Simulation summary

tetragonal La2GeMoO8 (space group I-4, #82), point defect V_O× (next to 1 Ge), cell size N_atoms = 24 by DFT-r2SCAN → mean outward displacement of first-shell atoms from the defect site -0.108 Å, largest displacement of a host atom 0.396 Å
TiIrAl5 (space group P4/mmm), neutral Al vacancy (12-fold site), 28-atom cell, from the pure elements by DFT-PBEsol → energy of formation 1.61 eV
tetragonal Ru3NbTi2 (space group P4/mmm, #123), point defect Pd_Ru (site 3 of 4), 8.33% Pd-doped by r2SCAN+rVV10 → DOS within ~0.4 eV of EF 0.714 states/eV per atom
monoclinic Sn4Ni2Co(110) slab (space group C2/m, #12), film 3.8 angstroms in thickness by r2SCAN+rVV10 → work function 4.57 eV